## Cs3AsF6 (space group Fm-3m, cubic)
r2SCAN results
volume: 22.7 Å³ per atom

## Cd5S2Se2Te (space group P1)
LDA results
calculated band gap: 0.00 eV